DFT results

diamond cubic Si, substitutional gold impurity (Au_Si), charge state +1
functional: PBEsol
remark: rough, as its electronic state depends on the k-points; the force constants are rough; sensitive to a small gap between the defect's levels
smallest eigenvalue of the on-site force-constant matrix of Au: 8.1 eV/Å²
Au self-force constant in the principal direction of intermediate stiffness: 8.1 eV/Å²
on-site force constant of Au along the stiffest direction: 13.7 eV/Å²

4H-CSi [No. 186], silicon-site gold (Au_Si), 4H, Si(h) site, charge state -1, 2 unpaired electrons
functional: r2SCAN
remark: the force constants are rough; sensitive to a small gap between the defect's levels
smallest eigenvalue of the on-site force-constant matrix of Au: 11.3 eV/Å²
Au self-force constant in the principal direction of intermediate stiffness: 11.3 eV/Å²
on-site force constant of Au along the stiffest direction: 13.1 eV/Å²